1. Σ99 (557)[1-10] symmetric tilt grain boundary in fcc Rh: r2SCAN meta-GGA closest Rh-Rh approach 2.53 Å